Computed values

Hf3InC2 [P63/mmc]; DFT (r2SCAN); states at the Fermi level 0.23 per eV per atom
Ca$_{2}$NiPtZn [Imm2]; DFT (r2SCAN); states at the Fermi level 0.45 per eV per atom
Ca$_{2}$Sc$_{4}$P$_{3}$O$_{2}$ [I4/mmm]; DFT (r2SCAN); states at the Fermi level 0.39 per eV per atom
LaY11 [P6/mmm]; DFT (r2SCAN); states at the Fermi level 1.08 per eV per atom
CaHf5N6 [C2/m]; DFT (r2SCAN); states at the Fermi level 0.24 per eV per atom
Ca$_{3}$Mg$_{3}$Zn$_{8}$ [Immm]; DFT (r2SCAN); states at the Fermi level 0.41 per eV per atom
ScIrGa4Al [P4/mmm]; DFT (r2SCAN); states at the Fermi level 0.29 per eV per atom
cubic HfO₆RhSr₂ [#225]; DFT (r2SCAN); states at the Fermi level 0.33 per eV per atom
Ti6CoZn [I4/mmm]; DFT (r2SCAN); states at the Fermi level 0.81 per eV per atom
PrZn$_{3}$ [Pnma]; DFT (r2SCAN); states at the Fermi level 0.62 per eV per atom
Sr$_{2}$NiPdGa$_{4}$ [Amm2]; DFT (r2SCAN); states at the Fermi level 0.41 per eV per atom
EuFe$_{2}$Si$_{2}$ [I4/mmm]; DFT (r2SCAN); states at the Fermi level 0.67 per eV per atom
MnNiRh$_{6}$ [P4/mmm]; DFT (r2SCAN); states at the Fermi level 1.20 per eV per atom
Mg$_{5}$CuAg$_{6}$ [Immm]; DFT (r2SCAN); states at the Fermi level 0.28 per eV per atom
Sc$_{2}$Ir$_{5}$SiB$_{2}$ [P4/mbm]; DFT (r2SCAN); states at the Fermi level 0.24 per eV per atom
TiPd$_{6}$Sn [P4/mmm]; DFT (r2SCAN); states at the Fermi level 0.23 per eV per atom